crystal & symmetry & theory & result & measured \\
\hline
Gd5As2O10Br & C2/m, no. 12 & DFT (r2SCAN) & maximum local spin magnetic moment μ_spin within a sphere 6.89 Bohr magnetons & - \\
ScTi2Zn3 & P4/mmm, no. 123 & DFT (r2SCAN) & maximum local spin magnetic moment μ_spin within a sphere 0.69 Bohr magnetons & - \\
CmVO4 & I4_1/amd, no. 141 & DFT (r2SCAN) & maximum local spin magnetic moment μ_spin within a sphere 6.44 Bohr magnetons & - \\
NiPtCu2 & C2/m, no. 12 & DFT (r2SCAN) & maximum local spin magnetic moment μ_spin within a sphere 0.32 Bohr magnetons & - \\
Tl5CeSe4 & C2/m, no. 12 & r²SCAN+rVV10 & maximum local spin magnetic moment μ_spin within a sphere 0.97 Bohr magnetons & - \\
CaCuO2 & C2/m & r²SCAN+U & maximum local spin magnetic moment μ_spin within a sphere 0.66 Bohr magnetons & CaCuO2 (P4/mmm): ordered moment 0.51 μB (for Cu) \\
cubic Laves phase PuNi2 & Fd-3m & DFT (r2SCAN) & maximum local spin magnetic moment μ_spin within a sphere 4.66 Bohr magnetons & - \\
Y5FeAg2 & Pbam, no. 55 & DFT (r2SCAN) & maximum local spin magnetic moment μ_spin within a sphere 2.27 Bohr magnetons; mean spin splitting ⟨ΔE_s⟩ of the filled bands (topmost 1 eV) 0.027 eV; splitting between spin-up and spin-down bands averaged over the bottom 1 eV of empty states 0.028 eV; relative energy of the lowest-lying non-altermagnetic spin structure (lowest altermagnet taken as zero) 0.1 meV per magnetic atom & - \\